DFT results

zirconium silicate (No. 3), lattice fixed to that of TiSiO4 / r2SCAN (remark: doubtful) / hole effective mass (harmonic mean over directions): 3.325 m₀
ZrSiC2 (P63mc) / MS2 / hole effective mass (harmonic mean over directions): 0.704 m₀
ordered Hf0.75Zr0.25O2 (No. 115), biaxially strained by +1% in the (110) plane / PBEsol (remark: doubtful) / hole effective mass (harmonic mean over directions): 1.226 m₀
GeSi2 (No. 8), under 6 GPa / PBE / hole effective mass (harmonic mean over directions): 0.216 m₀
ordered Al1.5Ga0.5S3 (No. 146) / PBE / hole effective mass (harmonic mean over directions): 0.659 m₀ / G_VRH: 46.04 GPa / Young's modulus E in the Hill approximation: 118.5 GPa / single-crystal elastic constant C11: 165.3 GPa / single-crystal elastic constant C12: 68.52 GPa
lead zirconate (No. 221), lattice fixed to that of PbTiO3 / optB88-vdW / hole effective mass (harmonic mean over directions): 0.403 m₀
ordered Hf0.5Zr0.5Cl4 (No. 3), biaxially strained by -1% in the (100) plane / PBE+D3(BJ) (remark: doubtful) / hole effective mass (harmonic mean over directions): 1.943 m₀
Sc2InAlN4 (No. 47) / LDA / hole effective mass (harmonic mean over directions): 0.383 m₀
Na2Mn2AsSb (No. 99), +2.4% strain along the [110] axis, no transverse cell relaxation / PBEsol (remark: doubtful: the gap is so narrow that the bands may be inverted) / hole effective mass (harmonic mean over directions): 0.442 m₀
Ge4SSe2Te (No. 6), biaxially strained by +1% in the (001) plane / r²SCAN+rVV10 / hole effective mass (harmonic mean over directions): 0.370 m₀
tetragonal perovskite potassium niobate, -2.25% axial strain in the [110] direction / r2SCAN (remark: doubtful: two programs disagree under PBEsol) / hole effective mass (harmonic mean over directions): 1.488 m₀
GeSi5C6 (No. 156), lattice fixed to that of SnSi5C6 / GFN1-xTB (tight binding) / hole effective mass (harmonic mean over directions): 0.902 m₀